Calculated properties

PBEsol predicts that PdPt5Ge3 (Amm2, no. 38) has a formation energy of -0.43 eV/atom.

r2SCAN+rVV10 predicts that Ti6Mo2CuNi3 (I4mm, no. 107) has a formation energy of -0.23 eV/atom.

LDA gives AgAl2Te3I (Cm, no. 8) (remark: doubtful: it includes the strain energy of another functional's geometry) a formation energy of -0.42 eV/atom.

HSE06 gives TiW2Co (Imm2, no. 44) a formation energy of 0.02 eV/atom.